{"compound": "TiMo₂NbTe₄Se₄", "space_group": "Pm", "method": "DFT-LDA", "electronic density of states near the Fermi level (within about 0.4 eV) [states/eV per atom]": 0.656}
{"compound": "YSc₃In₂N₆", "space_group": "P3̄m1", "system": "neutral N-site vacancy (V(N)) (next to 3 In and 3 Y), 36-atom cell, chemical potentials of the pure elements", "method": "r2SCAN+rVV10", "ΔE_f [eV]": 3.2}